First-principles data

formula; case; method; remark; result
rock-salt MgO with 1 Be for Mg in 16 formula units; (001) film clamped to the lattice of NbN, space group Cm, pseudocubic axes a ≤ b, single domain at 0 K and fixed strain; r2SCAN+rVV10 with PBEsol's Born charges and ε∞; "this method missed its lab check; r2SCAN+rVV10 misses the rise in permittivity seen in real (Be,Mg)O films"; "average static dielectric constant 15.9; out-of-plane static dielectric constant 7.26; static relative permittivity along the a axis 20.2; zero-frequency dielectric constant for E ∥ b 20.2; static dielectric constant along c 7.26"
adsorbed SiIN(CH3)2 on Si-terminated tetragonal WSi2(112); -; rev-vdW-DF2; some starts fell apart, so it may be short-lived; "q_Bader(ads) -0.34 e; work function change upon adsorption at one adsorbate per 1.24 nm² -0.65 eV; harmonic ν_max of the adsorbate 3028 1/cm"